Computed values

compound & space group & theory & m*_DOS,h (HSE06) [m_e] \\
\hline
In4SeS5 & No. 59 & HSE06 with spin-orbit coupling where it matters, at 300 K & 1.69 \\